Simulation summary

IrPdZnGa (P4mm, no. 99) by r²SCAN → plasma energy 5.64 eV, RMS Fermi velocity 8.60 ×10⁵ m/s, ρ0λ product 14.4 ×10⁻¹⁶ Ω m², minimum plasma frequency 4.96 eV, highest plasma frequency ωp in any direction 5.95 eV, resistivity scaling figure of merit ρλ for the best axis 12.9 ×10⁻¹⁶ Ω m²
SrCo2GeN (Cmcm, no. 63) by r²SCAN → plasma energy 2.61 eV, RMS Fermi velocity 3.28 ×10⁵ m/s, ρ0λ product 24.5 ×10⁻¹⁶ Ω m², minimum plasma frequency 2.26 eV, highest plasma frequency ωp in any direction 2.85 eV, resistivity scaling figure of merit ρλ for the best axis 20.4 ×10⁻¹⁶ Ω m²
Cu3SnO4 (I-42m) by r2SCAN+U → plasma energy 0.78 eV, RMS Fermi velocity 1.31 ×10⁵ m/s, ρ0λ product 130 ×10⁻¹⁶ Ω m², minimum plasma frequency 0.62 eV, highest plasma frequency ωp in any direction 0.84 eV, resistivity scaling figure of merit ρλ for the best axis 109 ×10⁻¹⁶ Ω m²
V6InGa (Pm-3) by r²SCAN → plasma energy 1.57 eV, RMS Fermi velocity 1.56 ×10⁵ m/s, ρ0λ product 34.6 ×10⁻¹⁶ Ω m²
Hf3SiC2 (P6_3/mmc, no. 194) by r²SCAN → plasma energy 4.95 eV, RMS Fermi velocity 7.28 ×10⁵ m/s, ρ0λ product 15.4 ×10⁻¹⁶ Ω m², minimum plasma frequency 4.70 eV, highest plasma frequency ωp in any direction 5.07 eV, resistivity scaling figure of merit ρλ for the best axis 15.0 ×10⁻¹⁶ Ω m²
Zr5InSn3 (P6_3/mcm, no. 193) by r²SCAN → plasma energy 2.57 eV, RMS Fermi velocity 3.03 ×10⁵ m/s, ρ0λ product 24.7 ×10⁻¹⁶ Ω m², minimum plasma frequency 1.92 eV, highest plasma frequency ωp in any direction 3.52 eV, resistivity scaling figure of merit ρλ for the best axis 15.0 ×10⁻¹⁶ Ω m²
CaSc3Al8 (R3m, no. 160) by r²SCAN → plasma energy 3.48 eV, RMS Fermi velocity 3.56 ×10⁵ m/s, ρ0λ product 16.1 ×10⁻¹⁶ Ω m², minimum plasma frequency 3.22 eV, highest plasma frequency ωp in any direction 3.61 eV, resistivity scaling figure of merit ρλ for the best axis 15.3 ×10⁻¹⁶ Ω m²
Nb3V2Rh (Cmmm) by r²SCAN → plasma energy 4.01 eV, RMS Fermi velocity 3.93 ×10⁵ m/s, ρ0λ product 13.0 ×10⁻¹⁶ Ω m², minimum plasma frequency 3.35 eV, highest plasma frequency ωp in any direction 4.64 eV, resistivity scaling figure of merit ρλ for the best axis 10.1 ×10⁻¹⁶ Ω m²
Ba4MgSbO8 (Cmmm, no. 65) by r²SCAN → plasma energy 1.19 eV, RMS Fermi velocity 1.66 ×10⁵ m/s, ρ0λ product 67.8 ×10⁻¹⁶ Ω m², minimum plasma frequency 0.40 eV, highest plasma frequency ωp in any direction 1.94 eV, resistivity scaling figure of merit ρλ for the best axis 28.3 ×10⁻¹⁶ Ω m²
Nb6Ru2Al (C2/m, no. 12) by r²SCAN → plasma energy 4.13 eV, RMS Fermi velocity 4.39 ×10⁵ m/s, ρ0λ product 13.5 ×10⁻¹⁶ Ω m², minimum plasma frequency 3.29 eV, highest plasma frequency ωp in any direction 4.91 eV, resistivity scaling figure of merit ρλ for the best axis 9.58 ×10⁻¹⁶ Ω m²
Sc3Cu4Si4 (Immm, no. 71) by r²SCAN → plasma energy 3.17 eV, RMS Fermi velocity 5.41 ×10⁵ m/s, ρ0λ product 28.4 ×10⁻¹⁶ Ω m², minimum plasma frequency 2.38 eV, highest plasma frequency ωp in any direction 3.79 eV, resistivity scaling figure of merit ρλ for the best axis 21.7 ×10⁻¹⁶ Ω m²
PdPt6Zn5 (Immm, no. 71) by r²SCAN → plasma energy 5.40 eV, RMS Fermi velocity 6.96 ×10⁵ m/s, ρ0λ product 12.5 ×10⁻¹⁶ Ω m², minimum plasma frequency 4.87 eV, highest plasma frequency ωp in any direction 5.74 eV, resistivity scaling figure of merit ρλ for the best axis 10.7 ×10⁻¹⁶ Ω m²
BiPd6O8 (Fm-3m) by r²SCAN → plasma energy 1.19 eV, RMS Fermi velocity 1.54 ×10⁵ m/s, ρ0λ product 54.0 ×10⁻¹⁶ Ω m²
CaNi5 (P6/mmm, no. 191) by r²SCAN → plasma energy 4.37 eV, RMS Fermi velocity 3.38 ×10⁵ m/s, ρ0λ product 10.6 ×10⁻¹⁶ Ω m², minimum plasma frequency 4.20 eV, highest plasma frequency ωp in any direction 4.68 eV, resistivity scaling figure of merit ρλ for the best axis 8.78 ×10⁻¹⁶ Ω m²
Au9Zn4 (I4/m) by r²SCAN → plasma energy 7.49 eV, RMS Fermi velocity 11.2 ×10⁵ m/s, ρ0λ product 10.3 ×10⁻¹⁶ Ω m², minimum plasma frequency 7.29 eV, highest plasma frequency ωp in any direction 7.87 eV, resistivity scaling figure of merit ρλ for the best axis 9.32 ×10⁻¹⁶ Ω m²
Zr2Nb4C3P3 (C2/c) by r²SCAN → plasma energy 3.40 eV, RMS Fermi velocity 5.01 ×10⁵ m/s, ρ0λ product 22.1 ×10⁻¹⁶ Ω m², minimum plasma frequency 3.16 eV, highest plasma frequency ωp in any direction 3.51 eV, resistivity scaling figure of merit ρλ for the best axis 20.4 ×10⁻¹⁶ Ω m²
Sc4C2F (R-3m, no. 166) by r²SCAN → plasma energy 2.33 eV, RMS Fermi velocity 2.52 ×10⁵ m/s, ρ0λ product 24.0 ×10⁻¹⁶ Ω m², minimum plasma frequency 0.98 eV, highest plasma frequency ωp in any direction 2.76 eV, resistivity scaling figure of merit ρλ for the best axis 17.1 ×10⁻¹⁶ Ω m²
Cu8Au4In (Pmm2, no. 25) by r²SCAN → plasma energy 6.46 eV, RMS Fermi velocity 8.78 ×10⁵ m/s, ρ0λ product 10.8 ×10⁻¹⁶ Ω m², minimum plasma frequency 5.47 eV, highest plasma frequency ωp in any direction 7.09 eV, resistivity scaling figure of merit ρλ for the best axis 8.46 ×10⁻¹⁶ Ω m²
Mg2IrPd (Fm-3m, no. 225) by r²SCAN → plasma energy 6.55 eV, RMS Fermi velocity 8.40 ×10⁵ m/s, ρ0λ product 10.4 ×10⁻¹⁶ Ω m²
Y3NiSe2 (Immm, no. 71) by r²SCAN → plasma energy 1.67 eV, RMS Fermi velocity 2.24 ×10⁵ m/s, ρ0λ product 45.2 ×10⁻¹⁶ Ω m², minimum plasma frequency 0.92 eV, highest plasma frequency ωp in any direction 2.02 eV, resistivity scaling figure of merit ρλ for the best axis 27.6 ×10⁻¹⁶ Ω m²
Y3Pt2Ag (Cmmm, no. 65) by r²SCAN → plasma energy 5.34 eV, RMS Fermi velocity 6.24 ×10⁵ m/s, ρ0λ product 11.4 ×10⁻¹⁶ Ω m², minimum plasma frequency 4.79 eV, highest plasma frequency ωp in any direction 5.65 eV, resistivity scaling figure of merit ρλ for the best axis 10.1 ×10⁻¹⁶ Ω m²
La4RhZn (F-43m) by r²SCAN → plasma energy 1.46 eV, RMS Fermi velocity 1.71 ×10⁵ m/s, ρ0λ product 43.0 ×10⁻¹⁶ Ω m²
MgAlSi (Pnma, no. 62) by r²SCAN → plasma energy 5.69 eV, RMS Fermi velocity 9.33 ×10⁵ m/s, ρ0λ product 14.9 ×10⁻¹⁶ Ω m², minimum plasma frequency 3.34 eV, highest plasma frequency ωp in any direction 6.96 eV, resistivity scaling figure of merit ρλ for the best axis 10.0 ×10⁻¹⁶ Ω m²
Eu3MnAlS7 (P6_3, no. 173) by r²SCAN → plasma energy 0.44 eV, RMS Fermi velocity 0.40 ×10⁵ m/s, ρ0λ product 113 ×10⁻¹⁶ Ω m², minimum plasma frequency 0.38 eV, highest plasma frequency ωp in any direction 0.47 eV, resistivity scaling figure of merit ρλ for the best axis 103 ×10⁻¹⁶ Ω m²
Co2Ni9Zn (P4/mmm, no. 123) by r²SCAN → plasma energy 5.91 eV, RMS Fermi velocity 4.42 ×10⁵ m/s, ρ0λ product 8.17 ×10⁻¹⁶ Ω m², minimum plasma frequency 5.53 eV, highest plasma frequency ωp in any direction 6.09 eV, resistivity scaling figure of merit ρλ for the best axis 7.22 ×10⁻¹⁶ Ω m²
Nb4V2Ge3C3 (C2/c) by r²SCAN → plasma energy 3.40 eV, RMS Fermi velocity 3.62 ×10⁵ m/s, ρ0λ product 17.7 ×10⁻¹⁶ Ω m², minimum plasma frequency 3.23 eV, highest plasma frequency ωp in any direction 3.57 eV, resistivity scaling figure of merit ρλ for the best axis 16.3 ×10⁻¹⁶ Ω m²
Rh3Pd (P4/mmm, no. 123) by r²SCAN → plasma energy 7.25 eV, RMS Fermi velocity 4.38 ×10⁵ m/s, ρ0λ product 4.57 ×10⁻¹⁶ Ω m², minimum plasma frequency 6.64 eV, highest plasma frequency ωp in any direction 7.54 eV, resistivity scaling figure of merit ρλ for the best axis 4.22 ×10⁻¹⁶ Ω m²
Y2IrZn (P2_1/m, no. 11) by r²SCAN → plasma energy 3.45 eV, RMS Fermi velocity 3.71 ×10⁵ m/s, ρ0λ product 16.4 ×10⁻¹⁶ Ω m², minimum plasma frequency 2.59 eV, highest plasma frequency ωp in any direction 4.10 eV, resistivity scaling figure of merit ρλ for the best axis 12.4 ×10⁻¹⁶ Ω m²
Hf2Ta2AlC3 (P6_3/mmc, no. 194) by r²SCAN → plasma energy 3.18 eV, RMS Fermi velocity 4.15 ×10⁵ m/s, ρ0λ product 21.6 ×10⁻¹⁶ Ω m², minimum plasma frequency 1.80 eV, highest plasma frequency ωp in any direction 3.68 eV, resistivity scaling figure of merit ρλ for the best axis 16.2 ×10⁻¹⁶ Ω m²
Ca2RhAu (P4/mmm, no. 123) by r²SCAN → plasma energy 4.23 eV, RMS Fermi velocity 7.63 ×10⁵ m/s, ρ0λ product 22.3 ×10⁻¹⁶ Ω m², minimum plasma frequency 4.01 eV, highest plasma frequency ωp in any direction 4.33 eV, resistivity scaling figure of merit ρλ for the best axis 21.8 ×10⁻¹⁶ Ω m²
Zr3Co8Au (P3m1, no. 156) by r²SCAN → plasma energy 2.41 eV, RMS Fermi velocity 1.66 ×10⁵ m/s, ρ0λ product 16.7 ×10⁻¹⁶ Ω m², minimum plasma frequency 2.39 eV, highest plasma frequency ωp in any direction 2.42 eV, resistivity scaling figure of merit ρλ for the best axis 16.3 ×10⁻¹⁶ Ω m²
Sc4RuPt2 (R-3m, no. 166) by r²SCAN → plasma energy 4.16 eV, RMS Fermi velocity 5.07 ×10⁵ m/s, ρ0λ product 14.9 ×10⁻¹⁶ Ω m², minimum plasma frequency 4.05 eV, highest plasma frequency ωp in any direction 4.36 eV, resistivity scaling figure of merit ρλ for the best axis 14.3 ×10⁻¹⁶ Ω m²